{"compound": "bare (111)-oriented platinum surface", "system": "surface Pt atom (bonded to 9 Pt, and to I of the adsorbate; level with the adsorbate-free surface's top heavy atom; one of 6 alike) beside reacted SiH2I2 (split into SiH (on Pt), H (on Pt) and 2 × I (on Pt)), coverage = 0.94/nm2", "method": "r2SCAN+rVV10", "remark": "other products may be lower", "length of the shortest platinum–platinum bond [Å]": 2.68, "longest Pt-Pt bond distance [Å]": 2.93, "distance from surface Pt to the bonded I atom of the adsorbate [Å]": 2.70}